Computed values

At the WC level, tetragonal Li3La (P4/mmm) shows a DOS within ~0.2 eV of EF of 1.638 states/eV per atom and an average Fermi velocity of 1.694 10⁵ m/s.
At the LDA level, a two-dimensional (2D) nanosheet of SbVN2Cl2 (-0.8% biaxial strain in its plane) shows a DOS within ~0.2 eV of EF of 0.387 states/eV per atom.
At the RPBE level, rhombohedral AlRhCo2 (R-3m) (on the lattice of IrRhCo2) shows a DOS within ~0.2 eV of EF of 1.157 states/eV per atom, an average Fermi velocity of 2.476 10⁵ m/s, a spin polarisation in the vicinity of the Fermi level of -40.82 % and a maximum site-projected spin moment of 1.389 μ_B.
At the vdW-DF-cx level, trigonal WMoN2 (P3m1) (+1.5% biaxial strain in the (0001) plane) shows a DOS within ~0.2 eV of EF of 0.344 states/eV per atom.
According to GGA-PBEsol, B2 NiAl (Pm-3m) has a DOS within ~0.2 eV of EF of 0.406 states/eV per atom, an average Fermi velocity of 7.475 10⁵ m/s, a direction-averaged ωp of 7.268 eV and a directionally averaged resistivity–mean free path product of 7.247 10⁻¹⁶ Ω m².
At the WC level, hcp Cu shows a DOS within ~0.2 eV of EF of 0.337 states/eV per atom and an average Fermi velocity of 9.459 10⁵ m/s.
At the GGA-PBEsol level, monoclinic MnCo2NiB4 (Pm) shows a DOS within ~0.2 eV of EF of 0.431 states/eV per atom, a spin polarisation in the vicinity of the Fermi level of -23.08 % and a maximum site-projected spin moment of 0.940 μ_B.
At the LDA level, B19 MoIr shows a DOS within ~0.2 eV of EF of 0.690 states/eV per atom and an average Fermi velocity of 5.645 10⁵ m/s.
At the LDA level, orthorhombic TiNiSi4 (Amm2) (remark: doubtful: the average over energy may be far from the value at the Fermi level itself, and can even change the other way) shows a DOS within ~0.2 eV of EF of 0.543 states/eV per atom.
According to GGA-PBE, rhombohedral Ga2NP (R3m) (-0.8% uniaxial strain along [0001]) has a DOS within ~0.2 eV of EF of 0.066 states/eV per atom.
At the GGA-PBEsol level, Al2Cu (P-3m1) (+1% biaxial strain in the (0001) plane) shows a DOS within ~0.2 eV of EF of 0.232 states/eV per atom, an average Fermi velocity of 10.29 10⁵ m/s and an average in-plane normal stress (+ tensile, − compressive) of 1.933 GPa.
At the GGA-PBE level, rhombohedral AgAuCd2Bi2 (R3m) (+0.5% biaxial strain in the (0001) plane) shows a DOS within ~0.2 eV of EF of 0.365 states/eV per atom, a ΔE vs. the undeformed cell of 0.186 meV per atom and an average in-plane normal stress (+ tensile, − compressive) of 0.298 GPa.